Computed values

Task: estimate the r2SCAN result for ordered Ta0.5Nb0.5As0.25P1.75 (P1, no. 1).
Answer: crystallographic density Dx 7.133 g cm⁻³, mean nearest-neighbour distance 2.476 Å, a 4.754 Å, lattice parameter b 6.613 Å, c 6.876 Å and average nearest-neighbor distance around As (CN = 6) 2.639 Å